First-principles data

Formula, System, Functional, Remark, IAO atomic charge of silicon in the electronic ground state [e]
SiO2 on Si(001) (model 3), Si atom (bonded to 4 O at 1.60 to 1.63 Å; 1.1 Å into the amorphous SiO2 from the interface) in a stack, HSE06, one small model of the interface, 1.83